First-principles data

crystal, space group, system, functional, result
Bi1 Sc1 Se1 Te2, "R3m, #160", -, PET-MAD-S 1.6+D3(BJ) (machine-learned potential), shear modulus (VRH average) 24.70 GPa; modulus of elasticity (Hill average) 60.90 GPa; elastic constant C11 81.47 GPa; elastic constant C12 19.37 GPa; elastic constant C13 22.32 GPa; elastic constant C33 55.51 GPa
normal spinel MgGa2O4, -, pressurized to 1.5 GPa, DFT (PBE), V/N 11 Å^3/atom